LaRb₂CsF₆ [C2/m, monoclinic] by hybrid DFT (HSE06) -> a-axis lattice constant 12.10 Å, cell length b 7.085 Å, unit-cell edge length c 6.979 Å, mass density 3.720 g cm⁻³, average nearest-neighbor distance 2.477 Å, lattice angle β of the conventional cell 123.8 °
Al₂AgNi [P4/mmm, tetragonal] by DFT (r2SCAN) -> a-axis lattice constant 2.895 Å, unit-cell edge length c 6.646 Å
Ag₅Au₇ [C2/m, monoclinic], point defect Zn_Ag (next to 5 Ag and 7 Au), substitution level 1/15 by DFT (r2SCAN) -> a-axis lattice constant 12.42 Å, cell length b 4.152 Å, unit-cell edge length c 9.044 Å, ⟨d⟩ from the doped site to its 12 NNs 2.871 Å, ΔV/V (per-atom volumes) -0.546 %
Ga₄FeSr [Pmma, orthorhombic] by DFT (r2SCAN) -> a-axis lattice constant 7.766 Å, cell length b 3.976 Å, unit-cell edge length c 7.404 Å
Ca2Zn4Ga3Al [P-4m2], Cd substituting for Zn (site 2 of 3), 1 in 16 by DFT (PBEsol) -> a-axis lattice constant 4.087 Å, unit-cell edge length c 11.13 Å, ⟨d⟩ from the doped site to its 4 NNs 2.646 Å, ΔV/V (per-atom volumes) 1.059 %
Al₂Mo₃NbC₂ [P3m1, trigonal], point defect Ge_Al (next to 6 Al, 3 Mo and 3 Nb), substitution level 1/8 by DFT (r2SCAN) -> a-axis lattice constant 3.044 Å, unit-cell edge length c 13.48 Å, ⟨d⟩ from the doped site to its 12 NNs 2.907 Å, ΔV/V (per-atom volumes) -0.220 %
GaZn₂Sc [P4/mmm, tetragonal], point defect Ge_Ga, doped with 25% germanium by DFT (r2SCAN) -> a-axis lattice constant 3.989 Å, unit-cell edge length c 4.124 Å, ⟨d⟩ from the doped site to its 12 NNs 2.864 Å, ΔV/V (per-atom volumes) -0.196 %
CdSiP2 [I-42d], Zn substituting for Cd, 10% Zn by hybrid DFT (HSE06) -> a-axis lattice constant 5.661 Å, unit-cell edge length c 10.50 Å, ⟨d⟩ from the doped site to its 4 NNs 2.435 Å, ΔV/V (per-atom volumes) -1.026 %
D022 TiAl3 [I4/mmm] by DFT (r2SCAN) -> a-axis lattice constant 3.825 Å, unit-cell edge length c 8.555 Å [experiment: a = 3.846, c = 8.607 Å]
NbNi7 [P-6m2], Au substituting for Ni (site 3 of 3), 1 in 21 by DFT (r2SCAN) -> a-axis lattice constant 5.082 Å, unit-cell edge length c 4.135 Å, ⟨d⟩ from the doped site to its 12 NNs 2.608 Å, ΔV/V (per-atom volumes) 2.773 %
CoFeLa₂Ge₄ [Pm, monoclinic] by DFT (PBEsol) -> a-axis lattice constant 4.289 Å, cell length b 4.237 Å, unit-cell edge length c 8.578 Å, mass density 7.515 g cm⁻³, average nearest-neighbor distance 2.532 Å, average distance d_avg from Fe to the 5 nearest atoms 2.382 Å
Ag₂Pt₇La₃ [C2/m, monoclinic], point defect Au_Ag, substitution level 1/6 by DFT (r2SCAN) -> a-axis lattice constant 9.568 Å, cell length b 5.525 Å, unit-cell edge length c 9.516 Å, ⟨d⟩ from the doped site to its 6 NNs 2.775 Å, ΔV/V (per-atom volumes) 0.087 %